Calculated properties

Q: What does r2SCAN+rVV10 give for H2S adsorbate on a bare α-Al2O3(0001) slab (coverage 0.73 per nm², reacted: split into SH (on Al) and H (on O), 1 S-H bond opened) (remark: not checked against measurements; other products may be lower)?
A: The reactive adsorption energy E_ads vs. gas-phase adsorbate (more negative = stronger binding) is -1.61 eV.

Q: What does RPBE give for nitrogen hopping between interstitial positions in cubic Nb in Im-3m, no. 229 (path: the lowest for long-range travel) (remark: an unconfirmed saddle; the same calculation in PBEsol missed its lab check)?
A: The lowest eigenvalue of the saddle-point elastic dipole tensor relative to the orientation-averaged ground state (positive for lattice expansion) is -0.3 eV, the middle eigenvalue of ΔP = P_saddle − ⟨P_ground state⟩, with ⟨ ⟩ the average over orientations (positive for lattice expansion) is 4.2 eV and the largest eigenvalue of ΔPij = Pij(saddle) − ⟨Pij(ground state)⟩ averaged over orientations (positive for lattice expansion) is 4.2 eV.